First-principles data

potassium sodium lanthanum iodide KNa2LaI6 in R3, No. 146, +1.5% isotropic strain within the (0001) plane by DFT (r2SCAN) (remark: without LO-TO splitting) -> highest Γ-point phonon frequency 145 cm⁻¹
HfSn2 intermetallic in Cmcm, No. 63, -2.25% isotropic strain within the (001) plane by r2SCAN+rVV10 -> calculated Eg 0.00 eV